We ran optB88-vdW on W3NbGeSi7 (Cm) (remark: doubtful: it includes the strain energy of another functional's geometry) and found that its ΔEf is -0.1 eV/atom. We ran optB88-vdW on Nb₃TaP₄ (R3̄m, No. 166) (remark: doubtful: it includes the strain energy of another functional's geometry) and found that its ΔEf is -0.6 eV/atom. We ran PET-MAD-S 1.6 (machine-learned potential) on Hg₃PbSe₂Te₂ (R3m, No. 160) and found that its ΔEf is -0.2 eV/atom. We ran GGA-PBEsol on GeSi₃O₈ (P312, No. 149) and found that its ΔEf is -2.6 eV/atom. When Cd5Zn3Te8 (Cm) is calculated with GGA-PBEsol (remark: doubtful: it includes the strain energy of another functional's geometry), the ΔEf is -0.4 eV/atom. We ran vdW-DF2 on Mo₂Se₃Te (Imm2, No. 44) (remark: doubtful: it includes the strain energy of another functional's geometry) and found that its ΔEf is -0.3 eV/atom. We ran PET-OMat-S (machine-learned potential) on CuS (copper(II) sulphide) (Cccm, No. 66) and found that its ΔEf is -0.1 eV/atom. As measured, CuS (P63/mmc) has a formation enthalpy of -53.1 kJ/mol, or -0.275 eV/atom (298 K). We ran LDA on NbCo2Al (P4/mmm) (remark: doubtful: it includes the strain energy of another functional's geometry) and found that its ΔEf is -0.4 eV/atom. We ran MACE-MPA-0 (machine-learned potential) on PbZrO3 (Pnma) and found that its ΔEf is -2.6 eV/atom. We ran LDA on ZnSnSe₂ (P6̄m2, No. 187) and found that its ΔEf is -0.3 eV/atom. We ran MACE-MPA-0 (machine-learned potential) on AlW₂ (P4₂/mnm, No. 136) and found that its ΔEf is 0.0 eV/atom. When GaInO₃ (Pnma, No. 62) is calculated with r2SCAN+rVV10, the ΔEf is -2.0 eV/atom.